Simulation summary

At the r2SCAN+rVV10//rev-vdW-DF2 level, the reaction Ru(C2H5)Cp(CO)2* → Ru(cyclo[CCHCHCHCH])(C2H5)(CO)2* + H* on Ru(10-15) (remark: the same calculation in rev-vdW-DF2 missed its lab check) shows a reaction barrier measured from the adsorbed reactant of 0.33 eV and an Ea,app (from the gas-phase reactant) of -3.68 eV. According to r2SCAN+rVV10//rev-vdW-DF2, the bond scission of adsorbed AlF3 that gives AlF2* and F* on molybdenum (111) (remark: the same calculation in rev-vdW-DF2 missed its lab check) has a reaction barrier measured from the adsorbed reactant of 1.03 eV and an Ea,app (from the gas-phase reactant) of -2.80 eV. According to optB88-vdW//rev-vdW-DF2, the reaction CF3C(O)CO* → CC(CF3)O* + O* on Rh(211) (remark: the same calculation in rev-vdW-DF2 missed its lab check) has a reaction barrier measured from the adsorbed reactant of 0.74 eV.